DFT results

* Sr-Pd-Ga compound Sr2PdGa3 [P-6m2]: PET-MAD-S 1.6 (machine-learned potential) modulus of rigidity (Hill average) 28.97 GPa, Young's modulus (Voigt–Reuss–Hill average) 73.30 GPa, stiffness matrix element C11 109.6 GPa, stiffness matrix element C12 42.01 GPa, stiffness matrix element C13 29.22 GPa, stiffness matrix element C33 66.62 GPa
* Nb-W-Cu-Al compound NbW2Cu2Al4 [C2/m]: SevenNet-l3i5 (machine-learned potential) modulus of rigidity (Hill average) 54.52 GPa, Young's modulus (Voigt–Reuss–Hill average) 148.3 GPa, maximum zone-centre phonon frequency ω_max of the modelled cell 377.1 cm^-1, Poisson's ratio from the Hill-averaged bulk and shear moduli 0.360, longitudinal wave speed cL in a polycrystal 5.368 km/s, transverse wave speed cT in a polycrystalline solid 2.512 km/s
* BaSrUCoO6 [F-43m]: DFT-PBEsol modulus of rigidity (Hill average) 49.25 GPa, Young's modulus (Voigt–Reuss–Hill average) 131.7 GPa, maximum zone-centre phonon frequency ω_max of the modelled cell 700.4 cm^-1, Poisson's ratio from the Hill-averaged bulk and shear moduli 0.337, longitudinal wave speed cL in a polycrystal 5.188 km/s, transverse wave speed cT in a polycrystalline solid 2.573 km/s
* Ti-Fe-Ga compound Ti5Fe4Ga [P4/mmm]: SevenNet-0 (machine-learned potential) modulus of rigidity (Hill average) 12.82 GPa, Young's modulus (Voigt–Reuss–Hill average) 37.28 GPa, stiffness matrix element C11 203.5 GPa, stiffness matrix element C12 121.8 GPa, stiffness matrix element C13 106.5 GPa, stiffness matrix element C33 148.5 GPa